Calculated properties

r²SCAN+rVV10 run on NiPt2Fe [P4/mmm] (remark: doubtful: the cell and its end members may not have kept one structure) finished: energy of mixing from Ni3Fe and Pt3Fe in the Pm-3m structure = -66.03 meV/atom